Simulation summary

Task: estimate the r²SCAN result for Cs3LaI4Br2 (space group P-4).
Answer: mass density 4.21 g cm⁻³, ΔE vs. competing phases 9 meV atom⁻¹ and crystal binding energy relative to isolated atoms 3.30 eV atom⁻¹